Computed values

1. Zr5NO2 (100) surface (space group C2/c), 10.1 Å thick: r2SCAN+rVV10 specific surface energy 2.54 J m-2
2. La2Cu2O5 (space group P42/m), Ba incorporated on the La sublattice, 1/8 substitution: WC (remark: doubtful: it includes the strain energy of another functional's geometry) energy of substitution 2.78 eV
3. KV3Sb5 (space group P6/mmm), In substituting for Sb (3-fold site), 1 in 15: r²SCAN lattice parameter along the a axis 5.442 Å, cell length c 9.237 Å, ⟨dNN⟩ (dopant site, 3-fold coordination) 2.858 Å, change in cell volume per atom -0.304 %
4. FeAl6 (space group Cmcm), Sn incorporated on the Al sublattice (site 1 of 3), 1/24 substitution: r2SCAN-L electronic DOS in a window of about ±0.4 eV centered on the Fermi energy 0.345 states/eV per atom
5. Rb4IrO4 (space group I4/m), (100) surface, 12.2 Å film: r2SCAN+D3(BJ)-ATM (remark: not the ground state) largest atomic spin magnetic moment 1.361 μB
6. GaAl5N6 (space group P3m1): HSEsol calculated largest spacing between adjacent energy levels near the Fermi level 4.827 eV, calculated E_gap (HOMO-LUMO) 4.827 eV
7. Pd2Ge (100) surface (space group I4/mmm), 13.9 Å thick: MGGAC electronic DOS in a window of about ±0.2 eV centered on the Fermi energy 0.404 states/eV per atom
8. Zr3NbN4 (space group R-3m), Ta substituting for Nb, 1 in 4: r²SCAN energy of substitution 0.12 eV
9. ScSH (11-20) surface (space group P-6m2), 6.9 Å thick: r²SCAN E_vac − E_CBM 3.70 eV
10. LiC2HO2 (space group P-1), N incorporated on the O sublattice (site 2 of 2), 1/16 substitution: r²SCAN total spin magnetic moment of the cell 1 μB, largest atomic spin magnetic moment 0.472 μB
11. Ca2Pd6Ga (space group C2/m), In incorporated on the Pd sublattice (11-fold site), 1/24 substitution: vdW-DF3-opt1 (remark: doubtful: it includes the strain energy of another functional's geometry) energy of substitution -0.25 eV
12. SrHOI (space group C2/m), La incorporated on the Sr sublattice, 1/8 substitution: r²SCAN (remark: doubtful) ⟨dNN⟩ (dopant site, 3-fold coordination) 2.488 Å
13. NbPt9Ga2 (space group P4/mmm), Si incorporated on the Ga sublattice, 1/4 substitution: PET-OMAD-S (machine-learned potential) energy of substitution 0.30 eV
14. HfZrS2Te2, neutral Hf-site vacancy in a sheet, 36-atom host supercell, chemical potentials taken from the elemental phases: GGA-PBEsol E_f 5.68 eV
15. BaCuSn3 (space group I4mm), (100) surface, 9.8 Å film: vdW-DF2 (remark: doubtful) electronic DOS in a window of about ±0.2 eV centered on the Fermi energy 0.305 states/eV per atom
16. CaNi8 (space group I4/mmm), neutral Ni vacancy (next to 2 Ca and 10 Ni), 27-atom cell: HSE03 total spin magnetic moment of the cell 16.84 μB, largest atomic spin magnetic moment 0.949 μB
17. HfGa2-type TiAl2, Mo incorporated on the Al sublattice (next to 8 Al and 4 Ti), 1/16 substitution: HSE electronic DOS in a window of about ±0.4 eV centered on the Fermi energy 0.362 states/eV per atom
18. CaY6Se8 (space group Fm-3m), neutral Ca-site vacancy, 60 atoms/cell: MS0 (remark: doubtful) electronic DOS in a window of about ±0.4 eV centered on the Fermi energy 0.360 states/eV per atom
19. Ca2Ni (001) surface (space group Cmcm), 4.0 Å thick: HISS work function φ 2.54 eV
20. Sn2S3Te (space group Pmc21), 2D sheet, 2 monolayers: r2SCAN+D3(BJ) average nearest-neighbor distance 2.628 Å, vertical height h between the lowest and highest atoms 9.646 Å, average interlayer distance d 6.340 Å
21. CrPdAs (space group Pnma), (001) surface, 3.8 Å film: PBEsol+SOC specific surface energy 1.36 J m-2
22. Pt2CuZn (100) surface (space group I4/mmm), 7.9 Å thick: r2SCAN+SOC electronic DOS in a window of about ±0.2 eV centered on the Fermi energy 0.442 states/eV per atom
23. TiCoGa2 (space group Cmcm): r²SCAN cell volume per atom 13.9 Å3/atom
24. MgTe (space group F-43m), Au substituting for Mg, 1 in 27: r2SCAN+D3(BJ) total spin magnetic moment of the cell 1 μB, largest atomic spin magnetic moment 0.184 μB